| compound | symmetry | theory | result |
|---|---|---|---|
| Ni2CrO2(BO3) ludwigite | - | r2SCAN+U | mean electron mass 5.20 m_e |
| NdPtAl | Pnma | DFT-r2SCAN | states at Fermi level with spin-orbit coupling 0.59 per eV per atom |
| La5Pt3 | P63/mcm | DFT-r2SCAN | volume 28.0 Å³/atom |
| RaAc2PtO5 | P4/mbm | DFT-r2SCAN | electron mass (in the ab plane) 0.64 m_e; electron mass (along c) 1.2 m_e |